Compound, Symmetry, Method, Result
monoclinic MgH6S4O16, P21/c, r2SCAN+rVV10, hole effective mass along the a axis 5.6 m_e; effective hole mass parallel to b 22 m_e
tetragonal ScAgTe2, P-421m, r2SCAN+rVV10, basal-plane hole effective mass 0.41 m_e; c-axis hole effective mass 0.33 m_e